Crystal & Space group & Case & Theory & Remark & Result \\
\hline
Ga₂In₄N₃As₃ & P3m1, No. 156 & Cd atom occupying an In lattice site (CdIn) (site 4 of 4), 1-in-16 replacement & DFT-LDA & doubtful: it includes the strain energy of another functional's geometry & substitution energy E_sub 0.2 eV \\
InCdRbCl₆ & P312, No. 149 & - & r²SCAN+SOC & doubtful: it includes the strain energy of another functional's geometry & formation energy per atom -1.6 eV/atom \\
GeSi₆C & Amm2, No. 38 & - & GGA-PBEsol & - & electronic DOS in a window of about ±0.4 eV centered on the Fermi energy 0.150 states/eV per atom \\
Na5InO4 & Pmmn & (001) surface, 10.9 Å film & r²SCAN+rVV10 & - & E_vac − E_VBM 4.6 eV \\
ZnIr₃ & P6̄m2, No. 187 & (112̄0)-oriented surface, 5.4 Å thick film & GGA-PBEsol & - & surface energy per unit area 2.9 J m-2 \\
V₂TiN & P4/nmm, No. 129 & Hf atom occupying a Ti lattice site (Hf_Ti), 1-in-8 replacement & HSE & - & electronic DOS in a window of about ±0.4 eV centered on the Fermi energy 0.544 states/eV per atom \\
TiPd2In & P63/mmc & (10-10) surface, 3.8 Å film & PET-MAD-S 1.6 (machine-learned potential) & - & surface energy per unit area 1.7 J m-2 \\
Ir₃CoAg₄Te₈ & R3̄m, No. 166 & - & MACE-MPA-0 (machine-learned potential) & doubtful: the cell and its end members may not have kept one structure & excess enthalpy over a mechanical mixture of R3̄m AgIrTe₂ and R3̄m AgCoTe₂ 12.30 meV/atom \\
Au₁₄MnMg & P4/mmm, No. 123 & neutral Mg-on-Au antisite defect (MgAu) (site 2 of 5), pure-element reservoirs, 32-atom supercell & r²SCAN+rVV10 & doubtful: it includes the strain energy of another functional's geometry & formation energy E_f -1.4 eV \\
Al₆N₅P & P31m, No. 157 & - & PBE0 & - & calculated maximum gap around the Fermi energy 5.130 eV; calculated gap between the highest occupied and lowest unoccupied levels 5.130 eV \\
Ag₄Pt₅ & I4/mmm, No. 139 & - & r²SCAN+SOC & - & electronic DOS in a window of about ±0.2 eV centered on the Fermi energy 0.619 states/eV per atom \\
Ta2W3Mo2 & C2/m & neutral W vacancy (8-fold site), 28-atom cell, from the pure elements & SevenNet-l3i5 (machine-learned potential) & - & formation energy E_f 2.6 eV \\
Al₂InTiN₄ & Pm, No. 6 & - & DFT-LDA & - & electronic DOS in a window of about ±0.4 eV centered on the Fermi energy 0.413 states/eV per atom; spin polarisation of the electronic states near the Fermi level 15.89 %; largest on-site spin moment 0.413 μ_B \\
RuLuNaH₆ & F4̄3m, No. 216 & Hf atom occupying a Lu lattice site (HfLu), 1-in-4 replacement & r²SCAN0 & - & calculated maximum gap around the Fermi energy 4.065 eV; calculated gap between the highest occupied and lowest unoccupied levels 0.000 eV \\
AlCuCoTa & F4̄3m, No. 216 & Rh atom occupying a Co lattice site (RhCo), 1-in-8 replacement & r²SCAN & - & substitution energy E_sub -0.9 eV \\
ordered Mg₀.₂Cd₀.₈O & I4̄, No. 82 & (100)-oriented surface, 15.7 Å thick film & HSE03 & - & calculated energy gap 0.7 eV \\